- GaF3 in amorphous form, ligand transfer F* + SiHCl(CH3)2 → Cl* + SiHF(CH3)2, which hands Cl to a top Ga atom (originally bonded to 5 F), 1.39 nm² surface cell: rev-vdW-DF2//r2SCAN+rVV10 (remark: not checked against measurements; one site of one small amorphous model) lowest bound-state energy found, referenced to the separated reactants -1.22 eV, ΔE_rxn from the most strongly bound state found to the separated products 0.48 eV
- (0001)-oriented LaF3 surface, ligand transfer F* + MoO2Cl2 → Cl* + MoO2FCl, which hands Cl to a top La atom (originally bonded to 9 F), 1.33 nm² surface cell: r2SCAN+rVV10 (remark: not checked against measurements) lowest bound-state energy found, referenced to the separated reactants -1.57 eV
- (01-12)-oriented InF3 surface, ligand transfer F* + SiCl3(CH3) → Cl* + SiFCl2(CH3), which hands Cl to a top In atom (originally bonded to 6 F), 1.17 nm² surface cell: HSE06-D3(BJ)//r2SCAN+rVV10 (remark: not checked against measurements) lowest bound-state energy found, referenced to the separated reactants -1.39 eV, ΔE_rxn from the most strongly bound state found to the separated products 0.53 eV
- amorphous HfOF2, ligand transfer F* + BCl3 → Cl* + BFCl2, which hands Cl to a top Hf atom (originally bonded to 6 F), 1.39 nm² cell: rev-vdW-DF2//r2SCAN+rVV10 (remark: not checked against measurements; one site of one small amorphous model) lowest bound-state energy found, referenced to the separated reactants -1.05 eV, ΔE_rxn from the most strongly bound state found to the separated products 0.76 eV
- GaN(0001), with three F for every four top Ga atoms, ligand transfer F* + TiCl4 → Cl* + TiFCl3, which hands Cl to a top Ga atom (originally bonded to 3 N and 3 F), 1.40 nm² cell: ωB97M-V//r2SCAN+rVV10 (remark: not checked against measurements; the polar slab has an unscreened field) lowest bound-state energy found, referenced to the separated reactants -3.37 eV
- fluorinated β-phase Ga2O3(010) with 11.6 F per square nanometre, ligand transfer F* + TiBr4 → Br* + TiFBr3, which hands Br to a top Ga atom (originally bonded to 3 F and 2 O), 1.37 nm² surface cell: rev-vdW-DF2//r2SCAN+rVV10 (remark: not checked against measurements; the surface is metastable, as it has a lower form) lowest bound-state energy found, referenced to the separated reactants -2.00 eV, ΔE_rxn from the most strongly bound state found to the separated products 1.24 eV